Calculated properties

With r²SCAN+rVV10, we obtain for the etch step (*O)3Si(CH3) + HF(g) + HF(g) → (*O)3SiF + CH4(g) + HF(g) (HF replacing CH3, with a second HF as the proton's relay) on a-SiO2 with 4.1 Si-CH3 groups/nm² (reacting Si initially has nearest neighbors O at 1.62, 1.64 and 1.67 Å and C at 1.85 Å and loses its bond to the one at 1.85 Å, 1.45 nm² cell) (remark: one patch of a glass that a learned potential made; one site of one small amorphous model) a lower bound on the transition state's imaginary frequency of 1168 cm-1. With r²SCAN+rVV10, we obtain for the reaction B(CH3)3(g) → B(CH3)2* + CH3* (dissociative adsorption) at the two atoms of one dimer (bare Si and bare Si) on (001)-oriented Si with an otherwise H-saturated 2×1 surface reconstruction (2.36 nm² supercell) (remark: so low a frequency is only rough) a lower bound on the transition state's imaginary frequency of 69 cm-1.